Calculated properties

AlBiSe in P21/m by MN12-SX => calculated bandgap energy 1.00 eV
Au<sub>7</sub>V in Fm-3m by PBEsol+SOC => DOS within ~0.2 eV of E<sub>F</sub> 0.703 states/eV per atom, maximum atom-resolved spin moment 2.490 Bohr magnetons, maximum magnitude of the site-projected orbital moment 0.029 Bohr magnetons
RuSi2Al6 in P-62m, on the lattice of RuGa2Al6 by HSE06 => calculated bandgap energy 0.00 eV
orthorhombic ruthenium diboride, +1% isotropic strain within the (100) plane by HISS (remark: without LO-TO splitting) => maximum zone-center phonon frequency (no LO-TO splitting) 868 1/cm
Ag<sub>2</sub>YLa in Amm2 by HISS => calculated bandgap energy 0.00 eV
MoTa<sub>2</sub>CN<sub>2</sub> in Pm by MACE-MPA-0 (machine-learned potential) (remark: doubtful: it relaxed to a cell whose proportions differ from the given one's by over 8%) => atomic volume 11.2 Å³/atom
Be2Zn2STe3 in P-4m2 by r²SCAN => hole effective mass m<sub>h</sub>* harmonically averaged over directions 0.308 mₑ
ordered Ta<sub>0.8</sub>Nb<sub>0.2</sub>N in P-6m2 by SevenNet-l3i5 (machine-learned potential) => B<sub>0</sub> 332 GPa
disodium sulfide (Na<sub>2</sub>S) in Pnma by MACE-MPA-0+D3(BJ) (machine-learned potential) => ΔE<sub>f</sub> -1.17 eV/atom; vs measured: Na2S (Fm-3m): formation enthalpy = -373.2 kJ/mol (298 K)
ordered Sc<sub>0.5</sub>Ga<sub>0.25</sub>Al<sub>0.25</sub>N in P4/mmm, under 3 GPa pressure by HSE12 => calculated bandgap energy 2.06 eV
Rb2LiSb in #216 by r2SCAN+D3(BJ) => ΔE<sub>f</sub> -0.48 eV/atom
Mg<sub>2</sub>Ba<sub>3</sub>As<sub>4</sub> in C2/m by r2SCANh => calculated bandgap energy 0.34 eV
MgCd2Se2Te in Cm by WC => calculated minimum direct band gap 0.957 eV
Ta6Te3S in Amm2, -1% uniaxial strain along [010] by rVV10 (remark: without LO-TO splitting) => maximum zone-center phonon frequency (no LO-TO splitting) 285 1/cm
HfZnN<sub>2</sub> in R-3m by MS0 => ΔE<sub>f</sub> -0.94 eV/atom
Ge in P43212, +1.5% biaxial strain in the (001) plane by GFN1-xTB (tight binding) => calculated bandgap energy 0.46 eV
ordered Hf<sub>1.5</sub>Zr<sub>0.25</sub>Ti<sub>0.25</sub>Pd in I4mm by PET-MAD-S 1.6 (machine-learned potential) => isotropic shear modulus μ (Hill approximation) 34.44 GPa, polycrystalline Young's modulus (Hill) 94.13 GPa, highest Γ-point phonon frequency of the simulation cell 213.1 1/cm, alloy formation enthalpy from the P4mm parent compounds Hf<sub>3</sub>TiPd<sub>2</sub> and Hf<sub>3</sub>ZrPd<sub>2</sub> 8.126 meV per atom, ν (Hill average) 0.367, isotropic aggregate V<sub>P</sub> 3.704 km/s
HgPbS<sub>2</sub> in Pmc2<sub>1</sub> by HSE06 => calculated minimum direct band gap 2.126 eV
Cu<sub>4</sub>PtHf in F-43m by sX-LDA => DOS within ~0.2 eV of E<sub>F</sub> 0.301 states/eV per atom
Si<sub>2</sub>C<sub>3</sub> in I-4m2 by MACE-MPA-0 (machine-learned potential) => atomic volume 9.6 Å³/atom
EuFCl in P4/nmm by PBEsol+U => magnetic moment 2.33 μ_B/atom
MnCrNb<sub>2</sub> in Fm-3m, +1% strain applied along the [001] axis by HSE06 => lowest ω<sub>opt</sub>(Γ) (< 0 if imaginary) 230.1 1/cm
AuRbC<sub>2</sub> in P4/mmm, -4.5% strain applied along the [001] axis by vdW-DF-cx => atomic volume 24.5 Å³/atom
GaCu<sub>2</sub>Ti in F-43m by RPA@r2SCAN => ΔE<sub>f</sub> -0.20 eV/atom